the reaction Rh(acac)(CO)2* + O* → Rh(CO)2* + CH3C(O)2CHC(CH3)O* on Rh(100) (acac: acetylacetonate) was studied in RPBE//rev-vdW-DF2 (remark: this method puts whole depositions too far uphill), where its reaction energy (each species adsorbed separately) equals 0.50 eV.